DFT results

monoclinic Bi2Ba7KSbTe3 (No. 11); r²SCAN+rVV10; total magnetic moment per atom 0.0 μB/atom
Zn3N2 (C2/m); r²SCAN; atomic volume 12 Å^3/atom